Simulation summary

Within r²SCAN, the Σ5 (310)[001] symmetric tilt grain boundary in fcc Cu (pulled along its normal at 0 K with the lateral lattice held, 40-site bicrystal 3.6 Å across at its narrowest with boundaries 12 Å apart, 520 eV cutoff) is found to have a mean transverse (lateral) stress at maximum normal stress, positive in tension of 12.4 GPa and a shear stress on the boundary plane at the highest normal stress of 0.0 GPa.